Computed values

crystal & space group & case & method & result & expt. \\
\hline
Mg3Lu4Al & P4/mmm & - & MS-B86bl & density of states within about 0.2 eV of the Fermi level 0.769 states/eV per atom & - \\
Sc6In2ON & P4/mmm & - & HSE & density of states within about 0.2 eV of the Fermi level 0.435 states/eV per atom & - \\
L10 FeNi & - & uniaxial strain ε = +2.4% along [001] & N12-SX & density of states within about 0.2 eV of the Fermi level 0.361 states/eV per atom; spin polarisation near the Fermi level -46.68 %; largest spin moment on one atom 2.809 μB & unstrained Fe0.5Ni0.5 (alloy, Fm-3m): ordered moment 2.54 μB (single crystal, for Fe, 300 K, disordered, neutron scattering) \\
Cs2CrClBr5 & I4mm & - & LAK & density of states within about 0.2 eV of the Fermi level 0.812 states/eV per atom; spin polarisation near the Fermi level 69.54 %; largest spin moment on one atom 2.900 μB & - \\